First-principles data

Compound	Symmetry	Method	Remark	Bulk over shear modulus	Longitudinal sound speed [km/s]	Transverse sound speed [km/s]	Mean sound speed [km/s]	Debye temperature [K]	Minimum lattice thermal conductivity [W/(m K)]
MnAuTe4	#10	r²SCAN+rVV10	metallic, and in good metals electrons carry most of the heat	1.51	2.81	1.67	1.85	182	0.37
Y5P4Te	#71	r2SCAN	metallic, and in good metals electrons carry most of the heat	1.44	5.84	3.51	3.88	400	0.86